crystal  system  functional  remark  result
Sc-doped rocksalt GaN with 8.33% of the cation sites substituted  no applied stress, one SQS realization with cell contents Ga44Sc4N48  r²SCAN+rVV10  -  Ga effective coordination number 6.0; mean bond length of gallium atoms 2.110 Å; Sc effective coordination number 6.0; mean bond length of scandium atoms 2.187 Å; N effective coordination number 6.0; mean bond length of nitrogen atoms 2.116 Å
GaN (wurtzite), Zn content 16.7% and Nb content 8.33% of cation sites  stress-free, Ga36Zn8Nb4N48 SQS supercell, one configuration, monodomain  r2SCAN  not checked against measurements  C11 315 GPa; C12 130 GPa; C13 101 GPa; C33 336 GPa; C44 82 GPa
first transition state in the aqueous cleavage of the In-O bond of In(OH)2(H2O)-OGa(OH)2(H2O) (a cluster model of an oxide of In, Ga, Zn or Sn, such as IGZO or ITO) by HF with H3O⁺  3 further explicit waters, etchant at 1 mol/L, its parts already together, a path on which the metal first binds the new group; at this point: In-F forms  B3LYP-D4/C-PCM  -  interatomic distance r(In-O) for the bond to the departing group 2.200 Å; magnitude of the imaginary frequency ν‡ 125 cm^-1; forming In–F bond distance 2.544 Å; angle between the forming bond and the leaving-group bond 144 degrees
polar orthorhombic (Pca21) ZrO2 with Gd on 3.12% of the cation sites and F on 1.56% of the anion sites  stress-free, one quasi-random Zr31GdO63F cell, uniform polarization reversal with oxygen crossing the cation planes, through Pbcm  PBEsol  the same calculation in r2SCAN+rVV10 missed its lab check; real films switch at far lower fields  intrinsic Ec from the steepest slope of the path (forward) 14.3 MV/cm; intrinsic coercive field from the maximum slope of the switching path, backward 14.2 MV/cm